DFT results

Task: estimate the r2SCAN meta-GGA result for Br trapped at a vacancy of Co in CoSi (space group P213) (Br next to 7 Si and 6 Co) (remark: not checked against measurements; the small cell strains the interstitial, raising its energy).
Answer: interstitial Br–vacancy binding energy without zero-point correction (positive = attractive) 4.11 eV and vacancy trapping energy of interstitial bromine with zero-point correction (positive when trapping is favorable) 4.13 eV

Task: estimate the RPBE on rescaled r²SCAN geometries result for Br trapped at a vacancy of Ti in tetragonal AlTiN2 (space group I4_1/amd, No. 141) (Br next to 6 N, 3 Ti and 1 Al, with one Al shifted from its own site onto an Ti site) (remark: not checked against measurements; the small cell strains the interstitial, raising its energy; the lone vacancy reconstructs, with one Al atom moved from its own site to a site of Ti).
Answer: interstitial Br–vacancy binding energy without zero-point correction (positive = attractive) 1.94 eV and vacancy trap binding energy for the bromine interstitial (attraction positive, r2SCAN ZPVE included) 1.94 eV

Task: estimate the r²SCAN+rVV10 on rescaled r²SCAN geometries result for Br trapped at a vacancy of Ir in IrSi (space group Pnma) (Br next to 6 Si and 1 Ir) (remark: not checked against measurements; the lowest interstitial has a host atom off its site, which may take a high barrier to reach; the small cell strains the interstitial, raising its energy).
Answer: interstitial Br–vacancy binding energy without zero-point correction (positive = attractive) 3.51 eV and vacancy trap binding energy for the bromine interstitial (attraction positive, r2SCAN ZPVE included) 3.50 eV